Within HSEsol, AlN₂Sc [P3m1] (ε_[112̄0] = -1.2%, uniaxial) is found to have a theoretical minimum direct band gap of 4.478 eV. AuIn₃ [P6₃/mmc] was studied in PBEsol (remark: doubtful), where its N(E) within ~0.2 eV of EF equals 0.437 states/eV per atom.